{"compound": "iridium (Ir)", "space_group": "Fm-3m, cubic", "system": "Hf impurity", "method": "RPBE on r²SCAN geometries", "remark": "the same calculation in r2SCAN missed its lab check on differences between solutes", "activation energy for vacancy-mediated diffusion at equilibrium, referenced to the most stable site [eV]": 3.80}
{"compound": "Re", "space_group": "P63/mmc", "system": "dissolved Mo", "method": "PBEsol on r²SCAN geometries", "remark": "the same calculation in r2SCAN missed its lab check on differences between solutes", "activation energy for vacancy-mediated diffusion at equilibrium, referenced to the most stable site [eV]": 5.10}
{"compound": "tungsten (W)", "space_group": "Im-3m, cubic", "system": "Co impurity", "method": "DFT (r2SCAN)", "remark": "this method missed its lab check on differences between solutes", "activation energy for vacancy-mediated diffusion at equilibrium, referenced to the most stable site [eV]": 5.30}